Calculations on the reaction Zn-O + NH3 → Zn-NH2 + H-O of one molecule with one Zn-O bond in amorphous ZnSnO3 (at one 2.01 Å bond picked for a low transition state, with the attacked Zn bonded to 4 O, and the leaving O to 2 Sn and 1 Zn at angles of 98° and 132° to the bond) with r2SCAN+rVV10 (remark: this method missed its lab check on reaction energies; a learned potential made the glass; other bonds change too; the search is unsure in glasses with a metal; the energy may include a settling of the glass) yield a net reaction energy E_rxn (reference: molecule in vacuum and empty glass matrix, negative values favorable) of 0.53 eV.
With HSE06, we obtain for H_i near the SiO2/Al0.25Ga0.75N interface, both polar faces of Al0.25Ga0.75N (2.4 Å into the amorphous SiO2 from interface 1, the metal face, (0001), of Al0.25Ga0.75N against SiO2, bonded to 1 O at charge +1, bonded to 1 Al + 1 Si at charge -1) (remark: one site in one model; a metastable level; the H stays a proton, with its electrons on the stack's own atoms; its depth differs with its charge; this method missed its lab check; includes rebonding) a mass-weighted structural difference between the equilibrium geometries in charge states 0 and -1 of 24.3 amu^½ Å.
Calculations on an extra Ti atom in amorphous HfO2 (charge +1, Fermi level at mid-gap, mean over cells' lowest sites) with PBEsol on r2SCAN geometries (remark: not checked against measurements; a learned potential made the glass; an electronic state is unsure; the glass settled further in some cells; charge or spin leaves the guest in some cells; this method may prefer other sites) yield an E_sol (ref. bulk Ti) of -0.85 eV and a solution energy relative to a free Ti atom of -6.67 eV.
With transition-state theory on RPBE//r2SCAN+rVV10, we obtain for the etch step (*Ge)(*Si)GeF2 + HF(g) → (*Ge)GeF3 + *SiH (HF breaking the Ge-Si back bond; once the site has reacted with 1 F2) on F-terminated Si0.5Ge0.5(100)-(2×1) with one F per dimer atom (at the Ge initially bonded to F at 1.72 and 1.78 Å, Si at 2.40 Å and Ge at 2.43 Å, breaking its 2.40 Å bond, 1.22 nm² cell) (remark: r2SCAN+rVV10 missed its lab check on barriers; one random arrangement of the alloy) a log base 10 of the number of barrier crossings per second per open site from the gas at 25 °C and 1 Torr of -25.6, a log base 10 of the number of barrier crossings per second per open site from the gas at 250 °C and 1 Torr of -13.5 and a log base 10 of the number of barrier crossings per second per open site from the gas at 600 °C and 1 Torr of -6.9.
Calculations on Eu-doped antipolar orthorhombic Pbca HfO2 with 18.8% Eu on the cation sites and 4.69% charge-compensating O vacancies on the O sites (fully relaxed Hf26Eu6O61 supercell, one special quasi-random structure) with HSE06 on r2SCAN+rVV10 geometries (remark: not checked against measurements; a more distorted form of the stress-free antipolar phase is lower; 4f levels left out) yield a calculated electronic band gap (counting any defect levels) of 5.48 eV.
With r²SCAN, we obtain for a Si dangling bond (backed by two Si and one Ge, a model of the Pb1 centre) with added Br near the interface of SiO2 on biaxially strained Si0.75Ge0.25(001) (in-plane lattice constant of Si) (d_int = 1.0 Å (in Si0.75Ge0.25, from interface #1)) (remark: one site in one model; the site was built around H, so may be tight; a lower structure may be missing; its depth differs with its charge; not checked against measurements) a Br binding energy at fixed charge state q = 0 (free-atom reference, positive = bound) of 2.36 eV, a binding energy relative to an isolated Br atom (positive if bound) with the Fermi level at the valence band maximum of Si0.75Ge0.25 of 2.36 eV, an E_bind(Br) (isolated-atom reference, exothermic positive, E_F at midgap of Si0.75Ge0.25) of 2.36 eV and an energy cost of removing the bound Br as a free atom with E_F at the conduction band edge of Si0.75Ge0.25 of 2.35 eV.
With PBEsol on r2SCAN geometries, we obtain for interstitial cadmium (Cd_i) diffusion in TaC (space group Fm-3m, cubic) (remark: not checked against measurements) a barrier to long-range 3D migration of 3.30 eV, a transition-state solution energy of Cd, highest saddle, vs. elemental bulk Cd of 15.10 eV, an energy of the true interstitial relative to the lowest-energy configuration, in which it occupies a host site of 1.57 eV and an interstitial migration energy E_m along a path that never takes a substitutional site of 1.73 eV.
With a mean-field microkinetic model on rev-vdW-DF2 (worse than guessing on published processes), we obtain for thermal (non-plasma) ALD of NiSi on Ni/Si-terminated NiSi(010), b < a < c, using NiCl2(tmeda) and then SiH3N(CH3)2 (doses: 10 Pa for 2 s then 100 Pa for 10 s, with 5 s purges, tmeda: tetramethylethylenediamine) (remark: this model missed its lab check; growth from the precursor alone may be false; the model has no sink for the precursor's carbon, so any that stays limits growth; some by-products' volatility is assumed; saturation is unsure, as dense layers rebuild the surface; self-limited growth, off the film's composition, with solid C favoured; the amount may depend on the film's assumed reach) a net Ni GPC at 100 °C of 15 atoms/nm², a net Si GPC at 100 °C of 30 atoms/nm², a net Ni GPC at 200 °C of 18 atoms/nm², a net Si GPC at 200 °C of 36 atoms/nm², a net Ni GPC at 300 °C of 23 atoms/nm² and a net Si GPC at 300 °C of 46 atoms/nm².
With r2SCAN with semicore states, we obtain for an O atom (bonded to 3 In at 2.01 to 2.10 Å) in amorphous In-Ga mixed oxide with a molar In-to-Ga ratio of 1:1 (undefected host, quenched structure no. 6) (remark: such values missed their lab check; a learned potential made the glass) a ¹⁷O quadrupole coupling C_Q (eQV_zz/h) of 5.43 MHz.
With HSE06 + one-dimensional multiphonon theory, we obtain for nickel incorporated on the titanium sublattice in rutile TiO2 (space group P42/mnm, tetragonal) (total magnetic moment 0 μB for q = 0 and 1 μB for q = -1) (remark: the same atoms are lower as another defect; the spin is unsure; a lower electronic state was found; depends on the cell's size; from an extrapolated curve; such values missed their lab check badly, and real capture can be far faster) an electron capture cross-section σ_n at room temperature via direct multiphonon emission, defect charge q = 0 before capture of 4.9e-24 cm², an electron capture cross-section σ_n at 450 K via direct multiphonon emission, defect charge q = 0 before capture of 6.4e-23 cm², an electron capture coefficient C_n at room temperature by direct multiphonon capture, initial charge state 0 of 6.1e-17 cm³/s and an apparent activation energy for thermally activated electron capture, from σ_n(T) near 300 K, capture at charge 0 of 0.14 eV.
With B2GP-PLYP-D3(BJ)//ωB97X-D3(BJ), we obtain for gaseous VCl3(NiPr2) (name: trichloro(diisopropylamido)vanadium) (remark: not checked against measurements; spin-contaminated) a vertical ionization energy of 7.82 eV, a VEA of 2.86 eV and an EA_ad of 3.38 eV.
With PW6B95-D3(BJ)//ωB97X-D3(BJ), we obtain for the homogeneous gas reaction in which IrCl3 oxidatively adds N2H4 to afford Ir(NH2)2Cl3 (remark: the same calculation in ωB97M-V missed its lab check on activation energies; strong spin-orbit coupling is left out) a ΔH‡ (298 K, triplet path, vs. separated reactants) of -38.6 kJ mol⁻¹.
Calculations on a Si vacancy near the interface of SiO2 on relaxed Si0.5Ge0.5(001) (1.8 Å into the Si0.5Ge0.5 from interface 2, at a site bonded to 1 Ge + 1 O + 2 Si) with HSE06 (remark: one site in one model) yield a total spin moment in charge state -1 of 1 Bohr magnetons, a shortest distance between neighboring atoms across the vacancy, O-Si, charge state -1 of 1.69 Å and a maximum on-site spin moment from Hirshfeld partitioning, on Si, charge state -1 of 0.28 Bohr magnetons.
With DD-PBE0 on HSE06 geometries, we obtain for cobalt incorporated on the tin sublattice in rutile SnO2 (space group P42/mnm, tetragonal) (charge +1, spin 1, about C2v symmetry, nucleus: Sn with 6 O at 2.06 to 2.09 Å, 3.15 Å from the atom with the most spin, mean of 2 alike) (remark: the ground state is unsure) a ∫(ρ↑ − ρ↓) dV over the atom's Voronoi cell of -0.002 electrons.
With DD-r2SCAN, we obtain for the complex formed by tin incorporated on the hafnium sublattice and the lithium interstitial in m-HfO2 (global-minimum configuration found for each charge state) (remark: not checked against measurements) a trap level E_t − E_v (−/+) of 4.94 eV, a pressure coefficient of the (+1/-1) charge transition level with respect to the valence band edge of 47 meV/GPa and a pressure coefficient of E_C − ε(+1/-1) of -39 meV/GPa.
With rev-vdW-DF2, we obtain for HCHO adsorbed on Rh(111) precovered with 1.9 (EtCp) per nm² (1.57 nm² cell) (remark: this method missed its lab check on clean surfaces; the clean surface's cell may differ in width) an adsorption energy relative to that on the clean surface (positive = destabilized) of 0.11 eV.
With PBEsol, we obtain for the [1-10]-axis Σ11 (332) symmetric tilt CSL boundary with carbon solute atoms in body-centred cubic tungsten (number of solute atoms per unit GB area = 1.06 nm⁻²) (remark: the same calculation in r2SCAN missed its lab check) a most negative segregation energy among the sites, from the most stable site in bulk W (negative = attractive) of -2.77 eV.
With r2SCAN+rVV10, we obtain for ZrO2 in the tetragonal P42/nmc phase with 6.25% germanium and 6.25% tin substitution on the cation sublattice (fully relaxed Zr28Ge2Sn2O64 supercell, one special quasi-random structure) (remark: the cell is held, and may deform if free) an effective polar-mode frequency of 215 cm^-1.
Calculations on the reaction Mg-O + HF → Mg-F + H-O of one molecule with one Mg-O bond in MgAl2O4 in the amorphous state (one scissile bond of 1.96 Å picked for a low-energy TS, attacked Mg centre bearing 5 O, departing O bearing 2 Al and 1 Mg at 109° and 133° to the scissile bond) with rev-vdW-DF2 on r2SCAN+rVV10 geometries (remark: barely checked against measurements; a learned potential made the glass; other bonds change too; probably about 0.2 eV too low, to judge by coupled cluster on molecules; the search is unsure in glasses with a metal; the attacked bond doesn't fully break) yield a ΔE‡ (relative to the separated gas molecule and glass) of -0.27 eV.
With r2SCAN+rVV10, we obtain for monoclinic (P21/c) Hf0.5Zr0.5O2 with Al on 3.12% and Sc on 3.12% of cation sites and compensating vacancies on 1.56% of O sites (fully relaxed Hf15Zr15AlScO63 supercell, one special quasi-random structure) (remark: not checked against measurements) a relative energy (polar Pca2_1 phase = 0) of -38.7 meV per formula unit.
With r2SCAN+rVV10, we obtain for a short-circuited Fe(001)/BaTiO3(001)/Fe(001) capacitor with a tetragonal P4mm film (16 cation planes thick, ending in TiO2 below and BaO above, bcc Fe strained to fit the film, abrupt single-domain model, polarized away from the top interface, planes counted from the interface that the polarization points away from) (remark: not checked against measurements) an electronic density of states D(E_F) in cation layer 7 of 0.0012 per eV per cation, an electronic density of states D(E_F) in cation layer 8 of 0.097 per eV per cation, an electronic density of states D(E_F) in cation layer 9 of 0.0013 per eV per cation, an electronic density of states D(E_F) in cation layer 10 of 0.099 per eV per cation, an electronic density of states D(E_F) in cation layer 11 of 0.0013 per eV per cation and an electronic density of states D(E_F) in cation layer 12 of 0.10 per eV per cation.
With HSE06 ΔSCF on r2SCAN geometries, we obtain for the complex formed by aluminum incorporated on the silicon sublattice and the hydrogen interstitial in 4H-SiC (space group P63mc, hexagonal) (4H polytype, charge 0, on the Si site with 4 C at 1.88 to 1.89 Å, atom: Al with 1 H at 1.71 Å and 3 C at 1.90 to 1.94 Å, part of the defect) (remark: such values missed their lab check, which had only other elements) an Al 2p binding energy minus that of aluminum substituting for silicon in charge state -1 of 1.30 eV.
Calculations on the cleavage of the Si–Ge bond by HF in water for the SiH2(GeH3)-GeH3 cluster model of SiGe (4 additional explicit water molecules, 1 M etchant, associative mechanism) with ωB97M-V/SMD//B3LYP-D4 (remark: this method missed its lab check; a structure keeps a stray imaginary mode) yield an electronic energy of the second intermediate (bond cleaved, new group on the central atom) relative to the separated reactants of 33.2 kJ mol⁻¹.
With DD-PBE0 on HSE06 geometries, we obtain for gold incorporated on the titanium sublattice in tetragonal SrTiO3 (space group I4/mcm, tetragonal) (charge -2, spin 1/2, about C1 symmetry, nucleus: Ti with 6 O at 1.82 to 2.07 Å, 3.9 Å from the atom with the most spin) (remark: hardly checked against measurements for such a metal; this charge is never the stable one; some of the distortion may be the host's own) an isotropic HFCC of titanium-47 of -5.39 MHz and a ⁴⁷Ti anisotropic hyperfine coupling b (A∥ = a + 2b) of -1.26 MHz.